Computed values

compound	symmetry	functional	mass density [g cm⁻³]	decomposition energy (negative if stable) [meV atom⁻¹]
ZnMo2F8	P-1, #2	r²SCAN+U	4.33	65